We ran r2SCAN+rVV10 on ZrO2:(Y,Nb) in the polar Pca2₁ phase, on 6.25% and 6.25% of cation sites respectively ((001) film, 0% biaxial strain, Zr28Y2Nb2O64 SQS cell, single domain, axis 1 = long axis, axis 3 ∥ P (fluorite reference)) (remark: not checked against measurements) and found that its piezoelectric modulus d33,f of a laterally clamped film along the surface normal is -4.81 pm/V.
When wz-Al0.67Sc0.33N with a cation-site B concentration of 8.33% ((0001) monodomain film, in-plane biaxial strain +1%, a single quasi-random Al28Sc16B4N48 configuration) is calculated with LDA (remark: the same calculation in r2SCAN+rVV10 missed its lab check), the piezoelectric modulus d33,f of a laterally clamped film along the surface normal is 19.48 pm/V.
We ran GGA-PBEsol on the polar Pca2₁ phase of Hf0.5Zr0.5O2 with 3.12 cat.% Ba and compensating vacancies on 1.56% of O sites ((001) film, +2% biaxial strain, Zr16Hf15BaO63 SQS cell, single domain, axis 1 = long axis, axis 3 ∥ P (fluorite reference)) (remark: not checked against measurements) and found that its piezoelectric modulus d33,f of a laterally clamped film along the surface normal is -6.45 pm/V.
We ran GGA-PBEsol on wz-AlN with a cation-site In concentration of 16.7% ((0001) monodomain film, in-plane biaxial strain -1%, a single quasi-random Al40In8N48 configuration) (remark: the same calculation in r2SCAN+rVV10 missed its lab check) and found that its piezoelectric modulus d33,f of a laterally clamped film along the surface normal is 3.40 pm/V.
When wurtzite ZnO with Cd on 25% of the cation sites ((0001) film at +1% biaxial strain, one quasi-random Zn36Cd12O48 cell, single domain) is calculated with LDA (remark: the same calculation in r2SCAN+rVV10 missed its lab check; the gap is narrow, which makes responses unsure), the piezoelectric modulus d33,f of a laterally clamped film along the surface normal is 8.77 pm/V.
When wurtzite GaN with Y on 8.33% of the cation sites ((0001) film at +1% biaxial strain, one quasi-random Ga44Y4N48 cell, single domain) is calculated with r²SCAN (remark: the same calculation in r2SCAN+rVV10 missed its lab check), the piezoelectric modulus d33,f of a laterally clamped film along the surface normal is 3.87 pm/V.
When wz-AlN with a cation-site Y concentration of 16.7% ((0001) monodomain film, in-plane biaxial strain +2%, a single quasi-random Al40Y8N48 configuration) is calculated with r2SCAN+rVV10 (remark: this method missed its lab check), the piezoelectric modulus d33,f of a laterally clamped film along the surface normal is 8.34 pm/V.
When wz-AlN with a cation-site Sc concentration of 16.7% ((0001) monodomain film, in-plane biaxial strain +3%, a single quasi-random Al40Sc8N48 configuration) is calculated with GGA-PBEsol (remark: not checked against measurements), the piezoelectric modulus d33,f of a laterally clamped film along the surface normal is 17.45 pm/V.
We ran GGA-PBEsol on polar orthorhombic (Pca21) HfO2 with Ti on 6.25% of the cation sites ((111) film at -2% biaxial strain, one quasi-random Hf30Ti2O64 cell, single domain, axis 1 the long one and 3 along the polarization as counted from fluorite) (remark: not checked against measurements) and found that its piezoelectric modulus d33,f of a laterally clamped film along the surface normal is -1.94 pm/V.
When wz-AlN with a cation-site Gd concentration of 16.7% ((0001) monodomain film, in-plane biaxial strain +3%, a single quasi-random Al40Gd8N48 configuration) is calculated with r2SCAN+rVV10 (remark: this method missed its lab check), the piezoelectric modulus d33,f of a laterally clamped film along the surface normal is 8.51 pm/V.
When wurtzite GaN with Sc on 41.7% of the cation sites ((0001) film at +1% biaxial strain, one quasi-random Ga28Sc20N48 cell, single domain) is calculated with GGA-PBEsol (remark: the same calculation in r2SCAN+rVV10 missed its lab check), the piezoelectric modulus d33,f of a laterally clamped film along the surface normal is 14.63 pm/V.
We ran r²SCAN on the polar Pca2₁ phase of ZrO2 with 6.25 cat.% Mg and compensating vacancies on 3.12% of O sites ((111) film, 0% biaxial strain, Zr30Mg2O62 SQS cell, single domain, axis 1 = long axis, axis 3 ∥ P (fluorite reference)) (remark: not checked against measurements) and found that its piezoelectric modulus d33,f of a laterally clamped film along the surface normal is 1.42 pm/V.
When wurtzite AlN with La on 33.3% of the cation sites ((0001) film at 0% biaxial strain, one quasi-random Al32La16N48 cell, single domain) is calculated with LDA (remark: the same calculation in r2SCAN+rVV10 missed its lab check), the piezoelectric modulus d33,f of a laterally clamped film along the surface normal is 5.74 pm/V.
We ran r2SCAN+rVV10 on w-Al0.75Sc0.25N with 6.25% Hf and 2.08% compensating vacancies on the cation sublattice ((0001) monodomain film, in-plane biaxial strain +2%, a single quasi-random Al32Sc12Hf3N48 configuration) (remark: this method missed its lab check; functionals disagree widely) and found that its piezoelectric modulus d33,f of a laterally clamped film along the surface normal is 19.24 pm/V.
When wurtzite AlN co-doped with Mg (25% of cation sites) and Hf (25% of cation sites) (zero external stress, random alloy modelled by one Al24Mg12Hf12N48 SQS, no domain walls) is calculated with LDA (remark: the same calculation in r2SCAN+rVV10 missed its lab check), the thin-film piezoelectric coefficient d33,f along c, substrate-clamped is 26.90 pm/V.
We ran GGA-PBEsol on wurtzite AlN co-doped with Mg (16.7% of cation sites) and Ta (8.33% of cation sites) ((0001) monodomain film, in-plane biaxial strain +3%, a single quasi-random Al36Mg8Ta4N48 configuration) (remark: the same calculation in r2SCAN+rVV10 missed its lab check) and found that its piezoelectric modulus d33,f of a laterally clamped film along the surface normal is 17.30 pm/V.
When wurtzite AlN co-doped with Zn (16.7% of cation sites) and Ti (16.7% of cation sites) ((0001) monodomain film, in-plane biaxial strain +1%, a single quasi-random Al32Zn8Ti8N48 configuration) is calculated with GGA-PBEsol (remark: the same calculation in r2SCAN+rVV10 missed its lab check), the piezoelectric modulus d33,f of a laterally clamped film along the surface normal is 8.24 pm/V.
We ran GGA-PBEsol on Ce-alloyed polar Pca2₁ HfO2 with Ce on 6.25% of cation sites ((001) film, -1% biaxial strain, Hf30Ce2O64 SQS cell, single domain, axis 1 = long axis, axis 3 ∥ P (fluorite reference)) (remark: not checked against measurements) and found that its piezoelectric modulus d33,f of a laterally clamped film along the surface normal is -2.85 pm/V.
We ran r²SCAN on wurtzite AlN with Hf on 6.25% of the cation sites and compensating vacancies on 2.08% of the cation sites ((0001) film at +1% biaxial strain, one quasi-random Al44Hf3N48 cell, single domain) (remark: the same calculation in r2SCAN+rVV10 missed its lab check) and found that its piezoelectric modulus d33,f of a laterally clamped film along the surface normal is 6.29 pm/V.
When the polar Pca2₁ phase of HfO2 with 6.25 cat.% Er and compensating vacancies on 1.56% of O sites ((001) film, -2% biaxial strain, Hf30Er2O63 SQS cell, single domain, axis 1 = long axis, axis 3 ∥ P (fluorite reference)) is calculated with r2SCAN+rVV10 (remark: not checked against measurements), the piezoelectric modulus d33,f of a laterally clamped film along the surface normal is -1.94 pm/V.
We ran r2SCAN+rVV10 on wz-Al0.75Sc0.25N with a cation-site Ga concentration of 16.7% ((0001) monodomain film, in-plane biaxial strain -2%, a single quasi-random Al28Sc12Ga8N48 configuration) (remark: this method missed its lab check) and found that its piezoelectric modulus d33,f of a laterally clamped film along the surface normal is 4.69 pm/V.
We ran r2SCAN+rVV10 on ferroelectric orthorhombic (Pca2_1) ZrO2 with 3.12% uncompensated oxygen vacancies (per O site) ((111) film, ε_biaxial = +2%, Zr32O62 per cell, monodomain, long axis ∥ x_1, P (vs. fluorite) along +x_3) (remark: not checked against measurements) and found that its piezoelectric modulus d33,f of a laterally clamped film along the surface normal is -0.93 pm/V.
We ran LDA on wurtzite ZnO with Ca on 8.33% of the cation sites ((0001) film at -1% biaxial strain, one quasi-random Zn44Ca4O48 cell, single domain) (remark: the same calculation in r2SCAN+rVV10 missed its lab check) and found that its piezoelectric modulus d33,f of a laterally clamped film along the surface normal is 5.83 pm/V.
We ran r2SCAN+rVV10 on ZrO2:(La,Ta) in the polar Pca2₁ phase, on 6.25% and 6.25% of cation sites respectively ((001) film, +2% biaxial strain, Zr28La2Ta2O64 SQS cell, single domain, axis 1 = long axis, axis 3 ∥ P (fluorite reference)) (remark: not checked against measurements) and found that its piezoelectric modulus d33,f of a laterally clamped film along the surface normal is -8.23 pm/V.